DFT results

According to HSE06 hybrid DFT, ordered AlP0.6Sb0.4 [R3m, #160] (-4.5% biaxial strain in (10-10), no Poisson relaxation) (remark: doubtful: the gap is so narrow that the bands may be crossed or inverted) has a theoretical minimum vertical band gap of 0.971 eV.
According to DFT-LDA, GaTlMg2Li2O6 [C2, #5] (under biaxial strain of +0.75% in the (001) plane) has a theoretical minimum vertical band gap of 2.033 eV.
At the HSE06 hybrid DFT level, Pb2SrBr5Cl [Cm, #8] (lattice fixed to that of CaPb2Br5Cl) shows a theoretical minimum vertical band gap of 4.358 eV.
According to HSE06 hybrid DFT, Al3In2P4Sb [R3m, #160] (+2% biaxial strain in (11-20), no Poisson relaxation) has a theoretical minimum vertical band gap of 0.957 eV, an energy relative to the unstrained structure of 10.27 meV atom⁻¹ and an average in-plane stress (tensile positive) of 3.263 GPa.
According to r2SCAN0, Te2Se [R3m] (-1% biaxial strain in the (0001) plane) has a theoretical minimum vertical band gap of 1.629 eV.
According to Hartree-Fock+SOC, Zn3CdSeTe3 [R3m, #160] (at p = 8 GPa) has a theoretical minimum vertical band gap of 7.895 eV.
At the HSE06 hybrid DFT level, Be4Se3O [P-43m, #215] (lattice fixed to that of Be4S3O) shows a theoretical minimum vertical band gap of 2.430 eV.
At the LC-ωPBE level, Ti2HfGeO8 [Cmm2, #35] shows a theoretical minimum vertical band gap of 8.794 eV.
According to HSE06 hybrid DFT, SnThLi2Se4 [P2/m, #10] (under biaxial strain of -1% in the (001) plane) has a theoretical minimum vertical band gap of 1.452 eV.
According to DD-RSH-CAM, WPbBaO6 [P312, #149] has a theoretical minimum vertical band gap of 3.721 eV.
At the DFT-LDA level, B3N2P [I-4m2, #119] (uniaxially strained by -2.4% along [110], zero transverse strain) shows a theoretical minimum vertical band gap of 1.535 eV.
At the HLE17 level, t-hafnium oxide (uniaxially strained by +3% along [001]) shows a theoretical minimum vertical band gap of 5.022 eV. When unstrained HfO2 (phase not stated) is measured, the smallest direct gap is 5.9 eV.
At the evGW0@r2SCAN level, tetragonal scheelite bismuth vanadate (uniaxially strained by +1% along [001]) shows a theoretical minimum vertical band gap of 3.861 eV.
At the TM level, BaTiF6 [R-3m] shows a theoretical minimum vertical band gap of 4.578 eV.
At the r2SCAN meta-GGA level, ScKTe2 [P-3m1, #164] shows a theoretical minimum vertical band gap of 1.523 eV.
At the HISS level, Na2Ga2O2SSe [Pm] (-2% biaxial strain in the (001) plane) shows a theoretical minimum vertical band gap of 4.063 eV.